Computed values

Within PET-OMat-S (machine-learned potential), Co₄Al₃Si (space group R3) is found to have a mixing enthalpy with respect to P213 CoSi and P213 CoAl of -23.05 meV atom⁻¹.